{"compound": "Pt4Bi3Sb5", "space_group": "#6", "method": "r²SCAN", "bulk modulus [GPa]": 102}
{"compound": "Ca3Ga3Ge2SbO14", "space_group": "P321", "method": "GGA-PBEsol", "bulk modulus [GPa]": 107}
{"compound": "CaVSiO4", "space_group": "#62", "method": "r²SCAN", "bulk modulus [GPa]": 117}
{"compound": "Sr3SnO", "space_group": "#166", "method": "r²SCAN+rVV10", "bulk modulus [GPa]": 45}
{"compound": "Bi2CoIrSe2", "space_group": "#4", "method": "r²SCAN+rVV10", "bulk modulus [GPa]": 110}
{"compound": "scandium(III) telluride (Sc2Te3)", "space_group": "#70", "method": "r²SCAN", "bulk modulus [GPa]": 39}
{"compound": "α-copper(I) tetrachloroaluminate", "method": "r²SCAN+rVV10", "bulk modulus [GPa]": 19}
{"compound": "NdCu3Ni4O12", "space_group": "#204", "method": "r²SCAN", "bulk modulus [GPa]": 222}